{"formula": "triclinic C11H16Cu3N6OS3", "sg": "P-1", "xc": "r2SCAN+rVV10", "formation energy [eV per atom]": 0.0}
{"formula": "monoclinic Y6GeSi2Te3", "sg": "C2/m", "xc": "r2SCAN+rVV10", "formation energy [eV per atom]": -1.4}
{"formula": "tetragonal intermetallic VCo2Zn", "sg": "P4/mmm", "xc": "DFT (r2SCAN)", "formation energy [eV per atom]": -0.1}
{"formula": "orthorhombic Sc2Ni3Si5 (scandium nickel silicide)", "sg": "Ibam", "xc": "DFT (r2SCAN)", "formation energy [eV per atom]": -0.7}